* PbSnTe2 (R-3m, #166), neutral Sn_Te, 28-atom host supercell: PBEsol maximum site-projected spin moment 0.009 μB
* Si3Ge2Sn (P3m1, #156), P_Ge (next to 4 Si), ε_biaxial = +1%, strain plane (0001) in the ordered-cell basis, doping level 1/8: LDA (remark: doubtful) total spin moment ms of the cell 0.135 μB, maximum site-projected spin moment 0.024 μB